When the transition state in the aqueous cleavage of the Zn-Te bond of Zn(OH)(H2O)2-TeH (a cluster model of ZnTe) by acid hydrolysis with H3O⁺ (3 further explicit waters, etchant at 1 mol/L, hydrolysis; at this point: Zn-Te breaks) is calculated with ωB97M-V/SMD//B3LYP-D4, the Wiberg index of the scissile Zn–Te bond to the leaving group is 0.04, the intrinsic atomic orbital (IAO) charge on the Zn center is 1.56 e and the IAO-derived partial atomic charge on the Te being displaced is -0.79 e.